Relaxed structures from a DFT study of interstitial Zn at the P core of the 30° Shockley partial in GaP (F-43m)

They can include metastable forms and reference structures, such as a clean host or a free molecule. Learned potentials proposed many of the starting structures, and made any amorphous part.

The defect in the dipole's cell (Ga288P288Zn), relaxed in r2SCAN:
577
Lattice="20.6184 -18.908 0.9328 19.5518 18.908 -0.8187 0 0 15.4207" pbc="T T T"
P 12.016 9.045 -0.345
Ga 27.622 9.832 -0.273
P 16.536 5.896 -0.176
Ga 25.442 6.673 -0.196
P 18.741 9.034 -0.156
P 25.413 9.031 -0.199
Ga 14.261 9.823 -0.224
P 14.286 12.189 -0.198
Ga 16.601 3.54 -0.113
Ga 23.29 3.53 -0.093
P 23.225 5.888 -0.145
Ga 18.768 6.675 -0.144
Ga 20.969 9.816 -0.15
P 20.97 12.176 -0.115
Ga 16.528 12.969 -0.125
Ga 23.191 12.96 -0.142
P 23.213 15.321 -0.068
Ga 14.627 0.397 0.044
P 16.589 15.33 -0.041
Ga 18.829 16.132 -0.015
P 12.468 -0.439 0.12
Ga 25.829 -2.747 0.229
Ga 12.495 -2.803 0.271
P 28.169 -6.671 0.387
P 10.347 -3.738 0.448
P 30.426 -3.45 0.388
Ga 10.317 -6.056 0.452
Ga 30.409 -5.836 0.48
P 8.07 -6.734 0.575
Ga 5.865 -2.787 0.692
Ga 32.694 -2.702 0.827
P 5.913 -0.411 0.831
Ga 3.76 0.423 0.933
P 39.632 -0.407 1.061
Ga 37.431 0.396 1.119
P 32.867 -0.356 1.229
P 4.056 2.773 1.159
Ga 6.324 3.544 1.218
P 6.384 5.906 1.319
Ga 33.164 3.602 1.442
P 33.201 5.951 1.478
Ga 8.639 6.663 1.497
P 9.203 -0.589 1.607
P 10.986 2.701 1.622
P 30.953 2.886 1.609
Ga 28.76 6.729 1.611
P 28.745 9.076 1.632
Ga 10.895 9.86 1.557
Ga 13.219 3.531 1.73
P 13.164 5.893 1.657
P 26.561 5.902 1.723
Ga 15.404 6.678 1.737
P 15.387 9.04 1.717
Ga 24.303 9.813 1.738
P 17.73 2.748 1.837
P 24.408 2.746 1.839
Ga 19.953 3.531 1.847
Ga 26.617 3.539 1.776
P 19.888 5.89 1.791
Ga 22.112 6.672 1.783
P 22.082 9.031 1.774
Ga 17.623 9.821 1.769
P 17.637 12.182 1.804
P 24.297 12.172 1.769
Ga 19.867 12.969 1.823
P 28.888 -0.392 1.882
Ga 24.538 0.387 1.936
P 19.915 15.33 1.904
Ga 22.139 16.132 1.886
P 15.671 -0.401 2.014
P 22.326 -0.404 1.971
Ga 11.313 0.38 1.978
Ga 17.877 0.393 1.981
P 18.007 -16.143 2.122
Ga 20.229 -15.343 2.091
P 20.236 -3.544 2.105
Ga 15.784 -2.76 2.127
Ga 22.46 -2.761 2.108
P 20.295 -12.982 2.165
Ga 15.863 -12.183 2.222
Ga 22.525 -12.196 2.176
P 15.869 -9.826 2.245
P 22.55 -9.834 2.202
Ga 24.786 -9.052 2.246
Ga 18.089 -9.044 2.203
P 18.069 -6.686 2.186
P 24.779 -6.69 2.219
Ga 20.292 -5.903 2.171
P 13.577 -3.56 2.214
P 26.974 -3.537 2.198
Ga 29.206 -2.71 2.239
Ga 30.94 0.628 2.242
Ga 13.617 -5.921 2.26
Ga 27.016 -5.898 2.288
Ga 9.186 -2.893 2.3
P 29.28 -9.865 2.39
Ga 11.422 -9.08 2.369
P 11.411 -6.73 2.394
P 31.534 -6.668 2.442
Ga 6.959 -5.956 2.518
P 6.97 -3.6 2.573
Ga 33.786 -5.912 2.652
P 33.838 -3.55 2.736
Ga 7.195 0.405 2.66
Ga 36.102 -2.778 2.828
P 2.716 -0.406 2.859
Ga 0.521 0.404 2.916
P 36.335 -0.419 3.03
Ga 34.143 0.361 3.127
P 7.493 2.721 3.14
P 34.247 2.752 3.327
Ga 32.098 6.72 3.425
Ga 9.777 3.448 3.474
Ga 29.886 3.696 3.548
P 9.775 5.838 3.457
P 29.859 6.02 3.54
P 12.016 9.043 3.511
Ga 12.015 6.665 3.559
Ga 14.259 9.828 3.633
Ga 27.634 9.834 3.578
P 14.361 2.743 3.698
P 27.728 2.757 3.697
Ga 16.596 3.533 3.745
P 16.533 5.892 3.68
P 23.231 5.891 3.709
Ga 18.766 6.674 3.712
Ga 25.449 6.682 3.656
P 18.743 9.034 3.699
P 25.418 9.04 3.655
Ga 20.972 9.819 3.705
P 14.278 12.195 3.66
P 20.98 12.181 3.739
Ga 16.521 12.971 3.735
Ga 23.204 12.97 3.713
Ga 27.803 0.373 3.826
P 21.078 2.744 3.784
Ga 23.292 3.531 3.761
P 16.573 15.332 3.824
P 23.249 15.336 3.784
Ga 18.811 16.131 3.845
P 19.008 -0.401 3.908
P 25.607 -0.406 3.903
Ga 14.526 0.394 3.917
Ga 21.214 0.387 3.889
P 21.327 -16.137 4.013
Ga 23.565 -15.338 4.024
Ga 19.118 -2.758 4.023
P 12.291 -0.405 4.017
Ga 16.901 -15.349 4.067
P 16.961 -12.984 4.134
P 23.639 -12.978 4.106
Ga 19.183 -12.195 4.101
P 19.199 -9.833 4.128
Ga 21.427 -9.049 4.126
P 21.412 -6.688 4.107
Ga 16.956 -5.906 4.115
Ga 23.644 -5.908 4.132
P 16.904 -3.548 4.053
P 23.589 -3.55 4.059
Ga 12.452 -2.768 4.132
Ga 25.819 -2.756 4.092
Ga 25.882 -12.2 4.17
P 25.916 -9.833 4.187
Ga 14.76 -9.051 4.184
P 14.741 -6.696 4.173
P 28.172 -6.668 4.242
P 30.441 -3.446 4.238
P 12.548 -9.845 4.268
Ga 28.16 -9.046 4.292
Ga 10.275 -5.926 4.316
Ga 30.414 -5.834 4.333
P 10.233 -3.531 4.324
Zn 9.196 -0.58 4.336
P 8.066 -6.719 4.429
Ga 5.921 -2.778 4.545
Ga 32.73 -2.734 4.669
P 6.109 -0.402 4.654
Ga 31.008 0.624 4.723
Ga 3.877 0.403 4.77
P 39.574 -0.407 4.936
Ga 37.374 0.398 5.004
P 4.075 2.763 5.007
P 33.058 -0.414 5.074
Ga 6.336 3.532 5.066
P 6.391 5.899 5.165
Ga 33.185 3.607 5.277
P 33.209 5.955 5.333
Ga 8.643 6.661 5.347
P 30.988 2.87 5.426
Ga 10.894 9.861 5.412
P 10.952 2.687 5.497
P 13.155 5.879 5.515
Ga 28.755 6.737 5.491
P 28.743 9.081 5.496
Ga 13.205 3.511 5.594
Ga 26.608 3.543 5.612
P 19.889 5.889 5.645
P 26.556 5.905 5.579
Ga 15.397 6.67 5.592
Ga 22.113 6.67 5.636
P 15.384 9.034 5.57
P 22.08 9.029 5.629
Ga 17.622 9.816 5.623
Ga 24.301 9.808 5.593
P 24.291 12.165 5.628
P 29.065 -0.342 5.727
P 17.733 2.748 5.69
P 24.401 2.746 5.695
Ga 19.956 3.531 5.702
P 17.639 12.177 5.656
Ga 19.869 12.968 5.674
Ga 22.144 16.135 5.731
P 15.685 -0.405 5.832
P 22.304 -0.406 5.842
Ga 17.887 0.393 5.813
Ga 24.507 0.387 5.816
P 19.92 15.329 5.75
Ga 20.219 -15.341 5.95
P 17.994 -16.141 5.982
P 20.29 -12.98 6.022
Ga 22.521 -12.189 6.033
P 18.068 -6.685 6.046
Ga 20.291 -5.904 6.029
P 13.58 -3.566 6.041
P 20.233 -3.545 5.966
P 26.996 -3.519 6.05
Ga 15.785 -2.763 5.97
Ga 22.455 -2.762 5.967
Ga 11.196 0.383 6.016
Ga 15.869 -12.18 6.076
P 15.87 -9.824 6.104
P 22.55 -9.828 6.058
Ga 18.09 -9.043 6.061
Ga 24.788 -9.046 6.103
P 24.786 -6.682 6.074
Ga 13.621 -5.926 6.102
Ga 27.026 -5.886 6.142
Ga 29.235 -2.678 6.087
P 29.281 -9.866 6.244
Ga 11.422 -9.084 6.198
P 11.414 -6.736 6.198
P 31.531 -6.667 6.299
Ga 6.952 -5.968 6.381
Ga 9.156 -2.895 6.383
Ga 33.781 -5.909 6.517
P 6.946 -3.618 6.458
P 33.825 -3.546 6.615
Ga 36.086 -2.766 6.695
P 2.737 -0.402 6.673
Ga 0.54 0.405 6.737
Ga 7.07 0.413 6.697
P 36.265 -0.403 6.927
Ga 34.055 0.42 7.049
P 7.461 2.739 7.013
P 9.162 -0.586 7.062
P 34.235 2.785 7.194
Ga 9.759 3.462 7.346
P 9.767 5.846 7.315
Ga 32.091 6.723 7.279
Ga 29.893 3.592 7.383
P 29.874 5.95 7.386
Ga 12.011 6.666 7.415
P 12.016 9.044 7.365
Ga 27.622 9.831 7.436
P 27.71 2.773 7.542
P 16.536 5.896 7.535
Ga 25.442 6.672 7.514
P 25.412 9.03 7.511
Ga 14.261 9.823 7.487
P 14.286 12.188 7.513
Ga 27.88 0.42 7.619
P 14.376 2.741 7.553
P 21.073 2.742 7.643
Ga 16.602 3.539 7.598
Ga 23.29 3.53 7.618
P 23.225 5.888 7.566
Ga 18.768 6.674 7.566
P 18.741 9.033 7.554
Ga 20.969 9.815 7.561
P 20.97 12.175 7.595
Ga 16.528 12.969 7.586
Ga 23.19 12.96 7.569
P 23.212 15.32 7.642
P 25.667 -0.394 7.729
P 16.589 15.33 7.67
Ga 18.829 16.132 7.697
P 12.465 -0.441 7.843
P 18.974 -0.4 7.772
Ga 14.625 0.395 7.759
Ga 21.187 0.384 7.755
P 21.333 -16.137 7.861
Ga 16.901 -15.345 7.929
Ga 23.572 -15.339 7.871
P 16.889 -3.544 7.911
P 23.599 -3.544 7.911
Ga 19.106 -2.758 7.88
Ga 25.829 -2.747 7.939
P 16.961 -12.981 7.992
P 23.641 -12.98 7.955
Ga 19.183 -12.194 7.959
Ga 25.887 -12.208 8.02
P 19.203 -9.832 7.984
P 25.917 -9.839 8.04
Ga 14.75 -9.05 8.04
Ga 21.43 -9.047 7.983
P 14.727 -6.691 8.032
P 21.417 -6.687 7.962
Ga 16.946 -5.904 7.972
Ga 23.649 -5.904 7.986
Ga 12.493 -2.807 7.983
P 12.53 -9.829 8.124
Ga 28.159 -9.05 8.146
P 28.169 -6.671 8.098
P 30.426 -3.45 8.098
Ga 10.316 -6.058 8.164
Ga 30.409 -5.836 8.19
P 10.346 -3.741 8.176
P 8.07 -6.735 8.284
Ga 5.864 -2.786 8.408
Ga 32.694 -2.702 8.537
P 5.909 -0.41 8.554
Ga 3.757 0.425 8.648
P 39.629 -0.408 8.78
Ga 37.429 0.396 8.834
P 32.867 -0.356 8.94
P 4.057 2.774 8.868
Ga 6.328 3.541 8.934
P 6.385 5.904 9.03
Ga 33.164 3.602 9.153
P 33.201 5.951 9.189
Ga 8.639 6.662 9.209
P 10.984 2.693 9.333
P 30.953 2.886 9.32
Ga 28.76 6.729 9.321
P 28.744 9.075 9.342
Ga 10.895 9.859 9.268
P 9.193 -0.609 9.392
Ga 13.213 3.528 9.441
P 13.162 5.89 9.367
P 26.561 5.901 9.434
Ga 15.402 6.676 9.447
P 15.386 9.038 9.427
Ga 24.301 9.81 9.448
P 17.727 2.747 9.549
P 24.408 2.746 9.549
Ga 26.617 3.539 9.486
P 19.886 5.888 9.502
Ga 22.11 6.67 9.494
P 22.08 9.029 9.484
Ga 17.623 9.82 9.48
P 17.637 12.181 9.515
P 24.294 12.167 9.479
Ga 19.867 12.968 9.534
P 28.888 -0.392 9.592
Ga 24.539 0.387 9.646
Ga 19.951 3.53 9.559
P 19.917 15.33 9.615
Ga 22.142 16.131 9.598
P 15.657 -0.401 9.735
P 22.327 -0.404 9.682
Ga 11.292 0.367 9.702
Ga 17.867 0.392 9.697
P 18.007 -16.143 9.834
Ga 20.229 -15.343 9.803
P 20.236 -3.545 9.816
Ga 15.781 -2.759 9.839
Ga 22.46 -2.761 9.819
P 20.294 -12.982 9.876
Ga 15.864 -12.183 9.933
Ga 22.525 -12.195 9.888
P 22.55 -9.834 9.913
Ga 18.089 -9.045 9.913
P 18.069 -6.686 9.897
P 24.779 -6.69 9.929
Ga 20.293 -5.903 9.881
P 13.576 -3.562 9.926
P 26.975 -3.537 9.908
Ga 29.206 -2.71 9.949
P 15.869 -9.826 9.956
Ga 24.786 -9.053 9.957
Ga 13.615 -5.922 9.971
Ga 27.016 -5.898 9.999
Ga 9.187 -2.891 10.036
Ga 30.94 0.628 9.952
P 29.28 -9.865 10.101
Ga 11.421 -9.08 10.081
P 11.409 -6.731 10.107
P 31.534 -6.668 10.153
Ga 6.956 -5.962 10.227
P 6.971 -3.612 10.281
Ga 33.786 -5.912 10.363
P 33.838 -3.55 10.446
Ga 7.213 0.387 10.378
Ga 36.102 -2.778 10.539
P 2.725 -0.407 10.577
Ga 0.528 0.404 10.632
P 36.333 -0.42 10.743
Ga 34.141 0.361 10.839
P 7.496 2.712 10.852
P 34.247 2.752 11.038
Ga 32.097 6.72 11.136
Ga 9.778 3.446 11.186
P 9.775 5.836 11.167
P 12.016 9.043 11.222
Ga 29.886 3.696 11.259
P 29.858 6.02 11.25
Ga 12.014 6.664 11.27
Ga 14.259 9.827 11.343
Ga 27.633 9.832 11.289
P 14.354 2.741 11.409
P 27.728 2.757 11.407
P 16.53 5.889 11.391
P 23.231 5.89 11.419
Ga 18.763 6.671 11.422
Ga 25.448 6.681 11.367
P 18.742 9.032 11.409
P 25.418 9.039 11.365
Ga 20.97 9.817 11.416
P 14.279 12.194 11.371
P 20.98 12.18 11.449
Ga 16.521 12.97 11.445
Ga 23.204 12.968 11.423
Ga 27.803 0.373 11.536
P 21.077 2.744 11.495
Ga 16.591 3.529 11.456
Ga 23.292 3.53 11.471
P 16.575 15.331 11.535
P 23.253 15.333 11.495
P 19.007 -0.402 11.617
P 25.608 -0.406 11.613
Ga 14.486 0.391 11.633
Ga 21.213 0.387 11.599
Ga 18.813 16.13 11.556
P 21.33 -16.137 11.724
Ga 23.569 -15.34 11.736
Ga 19.117 -2.759 11.734
P 12.25 -0.42 11.732
Ga 16.901 -15.349 11.778
P 16.961 -12.984 11.845
P 23.64 -12.979 11.817
Ga 19.183 -12.195 11.812
P 19.2 -9.833 11.838
Ga 21.427 -9.049 11.837
P 21.413 -6.689 11.818
Ga 16.955 -5.907 11.825
Ga 23.644 -5.909 11.842
P 23.59 -3.55 11.769
P 16.904 -3.549 11.763
Ga 12.444 -2.774 11.842
Ga 25.819 -2.756 11.802
Ga 25.883 -12.2 11.881
P 25.916 -9.833 11.897
Ga 14.76 -9.051 11.894
P 14.74 -6.696 11.884
P 30.441 -3.446 11.949
P 12.547 -9.845 11.978
Ga 28.16 -9.046 12.002
P 28.172 -6.668 11.952
Ga 10.267 -5.915 12.025
Ga 30.414 -5.834 12.043
P 10.232 -3.532 12.035
P 8.063 -6.722 12.139
Ga 5.93 -2.789 12.254
Ga 32.73 -2.734 12.38
P 6.161 -0.421 12.36
Ga 31.008 0.624 12.433
Ga 3.925 0.399 12.47
P 39.576 -0.408 12.647
Ga 37.376 0.398 12.715
P 4.086 2.761 12.715
P 33.056 -0.414 12.785
Ga 6.345 3.532 12.775
P 6.394 5.899 12.875
Ga 33.185 3.607 12.988
P 33.209 5.955 13.044
P 30.988 2.87 13.136
Ga 8.644 6.662 13.057
Ga 10.895 9.861 13.122
P 10.947 2.676 13.208
P 13.153 5.877 13.226
Ga 28.755 6.737 13.202
P 28.742 9.081 13.207
Ga 13.196 3.508 13.303
Ga 26.608 3.543 13.323
P 26.556 5.905 13.289
Ga 15.395 6.669 13.302
Ga 22.112 6.669 13.346
P 15.384 9.033 13.28
P 22.08 9.028 13.339
Ga 17.622 9.816 13.334
Ga 24.3 9.807 13.303
P 24.29 12.164 13.339
P 29.065 -0.342 13.438
P 17.732 2.747 13.4
P 24.401 2.746 13.405
Ga 19.955 3.53 13.412
P 19.888 5.888 13.356
P 17.64 12.177 13.366
Ga 19.87 12.968 13.384
Ga 22.149 16.135 13.439
P 15.677 -0.405 13.535
Ga 17.881 0.392 13.519
Ga 24.508 0.387 13.526
P 19.923 15.33 13.46
P 22.306 -0.407 13.551
P 17.995 -16.141 13.692
Ga 20.221 -15.342 13.66
P 20.291 -12.981 13.732
Ga 22.522 -12.19 13.743
Ga 20.291 -5.904 13.739
P 20.233 -3.546 13.676
Ga 15.783 -2.763 13.679
Ga 22.456 -2.763 13.677
Ga 11.174 0.362 13.716
Ga 15.869 -12.18 13.787
P 15.87 -9.824 13.815
P 22.55 -9.829 13.768
Ga 18.09 -9.044 13.771
Ga 24.788 -9.046 13.813
P 18.068 -6.686 13.756
P 24.786 -6.682 13.784
Ga 13.619 -5.926 13.812
P 13.579 -3.567 13.75
P 26.997 -3.52 13.76
Ga 29.235 -2.678 13.797
Ga 11.421 -9.081 13.907
P 11.411 -6.733 13.904
Ga 27.026 -5.886 13.853
P 29.282 -9.866 13.954
P 31.531 -6.667 14.009
Ga 6.952 -5.971 14.091
Ga 9.161 -2.887 14.067
Ga 33.782 -5.909 14.228
P 6.953 -3.624 14.17
P 33.826 -3.546 14.325
Ga 36.086 -2.767 14.405
P 2.756 -0.401 14.37
Ga 0.553 0.404 14.441
Ga 7.092 0.404 14.396
P 36.264 -0.403 14.637
P 9.177 -0.599 14.7
P 7.462 2.735 14.725
Ga 34.054 0.42 14.759
P 34.235 2.785 14.904
P 9.767 5.847 15.025
Ga 32.09 6.723 14.989
Ga 9.757 3.463 15.051
Ga 29.893 3.592 15.093
P 29.874 5.95 15.096
Ga 12.011 6.667 15.125
Ga 27.88 0.42 15.33
P 14.375 2.742 15.262
P 27.71 2.773 15.252
P 25.667 -0.394 15.439
P 21.074 2.742 15.352
P 18.976 -0.401 15.476
Ga 21.188 0.384 15.462
P 21.337 -16.138 15.57
Ga 16.901 -15.344 15.639
Ga 23.576 -15.342 15.579
P 16.889 -3.545 15.62
P 23.599 -3.544 15.621
Ga 19.106 -2.758 15.589
P 16.961 -12.981 15.702
P 23.643 -12.982 15.664
Ga 19.183 -12.194 15.669
Ga 25.887 -12.208 15.729
P 19.203 -9.832 15.694
Ga 21.43 -9.047 15.693
P 14.727 -6.691 15.741
P 21.417 -6.686 15.672
Ga 16.946 -5.904 15.681
Ga 23.649 -5.904 15.696
P 12.53 -9.829 15.833
P 25.917 -9.839 15.751
Ga 14.75 -9.05 15.75
Ga 28.16 -9.05 15.856
